## InGaZnO4 (amorphous, quench rate = 3 K/ps), Zn atom (bonded to 5 O; 2.30 Å from the defect) at interstitial H (charge -1; as a hydroxyl; nearest metals Zn at 2.3 Å, Ga at 2.3 Å, In at 2.5 Å, Ga at 2.8 Å and In at 2.8 Å)
LAK on r2SCAN geometries results
remark: such values missed their lab check; a learned potential made the glass; it may ionize in a larger cell; metals trap two of the electrons, and in HSE06 such forms are almost never as stable as charge +1
⁶⁷Zn quadrupolar coupling constant C_Q: -26.4 MHz